1. bare TiN(100), reaction [C5H7O2]* + Hf(NMe2)4 → NMe2* + [C5H7O2]Hf(NMe2)3* (Hf(NMe2)4 = tetrakis(dimethylamido)hafnium) at a full inhibitor layer of acetylacetone (enol) (bound by Hacac → C5H7O2* + ½ H2; 3.4 per nm²), 1.78 nm² cell, gas at 10 Pa: transition-state theory on rev-vdW-DF2//r2SCAN+rVV10 (remark: not checked against measurements; from a constrained structure, not a true saddle; with estimated vibrations) log10 of the reaction probability at 250 °C -42.9